Simulation summary

According to PBEsol, the C11b WSi2(110) / 7.1 F atoms per nm² / C11b WSi2(110) junction (listed from the bottom up, close-packed rows parallel) (remark: the same calculation in r2SCAN missed its lab check; an idealized interface; the parted faces rebuild; a lower structure may exist) has a work of separation W_sep at the weakest plane of 1.77 J/m2.
According to RPBE, the fcc Cu(111)/Si/fcc Cu(111) junction with 7.5 Si atoms per nm² (from the lower lead upward, close-packed rows aligned, the leads mutually twinned) (remark: the same calculation in r2SCAN missed its lab check; an idealized interface; the parted faces rebuild; a lower structure may exist) has a work of separation W_sep at the weakest plane of 1.80 J/m2.
At the PBEsol level, the coincidence interface of NiAl(110) with N-terminated wurtzite AlN(000-1) (surface cell ratio 8:11, misorientation 12.4°, ε1 = 3.7% and ε2 = -2.7% in AlN) (remark: the same calculation in r2SCAN missed its lab check; an idealized interface; the partner is strained, as a thick film wouldn't be; a lower structure may exist) shows a separation energy of the interface, with interfacial atoms staying on their original sides of 4.19 J/m2.
According to r2SCAN, the (41-54) twin boundary in WC-type MoP (remark: not checked against measurements) has a separation energy of 2.64 J/m2.